RPBE harmonic vibrations gives −0.2% strained Rh/Ru/Ir(111) at 50 °C a metal–CO stretching frequency for on-top CO of 473 cm^-1. RPBE harmonic vibrations predicts that the Pt/Ir(111) overlayer system at 285 °C with −2% applied strain has a metal–CO stretching frequency for on-top CO of 481 cm^-1. RPBE harmonic vibrations gives Pt3Sn/Pt(111) at −0.7% strain, 100 °C a metal–CO stretching frequency for on-top CO of 485 cm^-1.